Calculated properties

rhombohedral BaBi₂Al₂O₇ (R32, rhombohedral), [0001] axis strained by -3%, remaining dimensions unchanged by HSE06 → theoretical E_g^dir 4.713 eV, elastic strain energy 4.955 meV per atom, uniaxial stress (tension positive) -2.683 GPa